First-principles data

Crystal, Symmetry, System, Method, E_strained − E_unstrained [meV atom⁻¹], Stress along the uniaxial loading direction (positive for tension) [GPa]
Ga₈P₄As₃Sb, P3m1, -1% uniaxial strain along [11-20], GGA-PBEsol, 0.909, -1.206